Computed values

Task: estimate the HSE06-D3//r2SCAN+rVV10 result for SiBr4 on hydroxylated α-Al2O3(0001) with 15.3 bridging OH per nm² (coverage 0.73 per nm², intact) (remark: not checked against measurements).
Answer: adsorption energy (negative if bound) -0.70 eV

Q: What does HSE06-D3//r2SCAN+rVV10 give for MeOH adsorbed on Si(111), with one H on each top Si atom (coverage 0.87 per nm², intact) (remark: not checked against measurements)?
A: The adsorption energy (negative if bound) is -0.20 eV.

Task: estimate the ωB97M-V//r2SCAN+rVV10 result for O2/a-SiO2 with 4.1 surface OH groups per nm² (coverage 0.69 per nm², intact) (remark: the same calculation in r2SCAN+rVV10 missed its lab check; one small patch, and a learned potential made the glass; the surface is metastable, as it has a lower form).
Answer: adsorption energy (negative if bound) -0.22 eV

Q: What does HSE06-D3//r2SCAN+rVV10 give for (2,4-dimethylpentadienyl)(ethylcyclopentadienyl)ruthenium adsorbed on amorphous HfO2 with 6.7 OH per nm² (coverage 0.84 per nm², intact) (remark: not checked against measurements; one small patch, and a learned potential made the glass)?
A: The adsorption energy (negative if bound) is -1.64 eV.

Q: What does optB88-vdW//rev-vdW-DF2 give for cyclo[CH(CH(CH3)2)CH2CH2CH(CH3)CH2CH2] adsorbed on Ru(10-15) (remark: the same calculation in rev-vdW-DF2 missed its lab check)?
A: The adsorption energy (negative if bound) is -1.41 eV and the formation energy (against CH4(g) and H2(g)) is 4.82 eV.

Q: What does RPBE//rev-vdW-DF2 give for adsorbed H2 on Mo(110) with preadsorbed H at 10.7 atoms/nm² (1.12 nm² cell) (remark: the same calculation in rev-vdW-DF2 missed its lab check on clean surfaces; it may split as it lands)?
A: The adsorption energy (negative if bound) is 0.04 eV and the change in adsorption energy from the clean surface (positive if weaker) is 0.25 eV.

Task: estimate the RPBE//rev-vdW-DF2 result for the cyclo-CH2CH2CH2CH2CH2CH2CH2CH2 adsorption structure on Ir(211) (remark: the same calculation in rev-vdW-DF2 missed its lab check).
Answer: adsorption energy (negative if bound) 0.32 eV and formation energy (against CH4(g) and H2(g)) 7.12 eV

Task: estimate the rev-vdW-DF2 result for SiH2Br2 on the Si/Ti-terminated C54 TiSi2(131) surface (a < b < c setting) (remark: this method missed its lab check; an adsorbate has partly split; some starts fell apart, so it may be short-lived).
Answer: adsorption energy (negative if bound) -2.00 eV and formation energy (against HBr(g), SiH4(g) and H2(g)) -3.52 eV

Task: estimate the ωB97M-V//r2SCAN+rVV10 result for CF4 on suspended monolayer hexagonal BN (coverage 0.74 per nm², intact) (remark: not checked against measurements).
Answer: adsorption energy (negative if bound) -0.21 eV

Task: estimate the ωB97M-V//r2SCAN+rVV10 result for benzaldehyde adsorbed on Si0.5Ge0.5(100)-(2×1), with one H on each dimer atom (coverage 0.82 per nm², intact) (remark: not checked against measurements; one random arrangement of the alloy; at best metastable, as a reacted form is lower in r2SCAN+rVV10).
Answer: adsorption energy (negative if bound) -0.54 eV